Q: What does DFT (r2SCAN) give for the K_i defect in a-O-Hf-Si-N (18.2 at.% Hf, 18.2 at.% Si and 18.2 at.% N, balance O) (site average, Fermi energy at the valence-band edge, relative to body-centred cubic potassium) (remark: the same calculation in HSE06 failed its lab check in oxides; a learned potential made the glass)?
A: The formation energy of the +1 charge state is -3.30 eV and the formation energy of the 0 charge state is -0.37 eV.

Task: estimate the DFT (r2SCAN) result for Sn on Zn's site in amorphous InGaZnO4 (mean over sites, Fermi level at the valence band's top, against grey Sn and hcp Zn) (remark: the same calculation in HSE06 failed its lab check; a learned potential made the glass).
Answer: formation energy of the +2 charge state -2.43 eV and formation energy of the 0 charge state 1.35 eV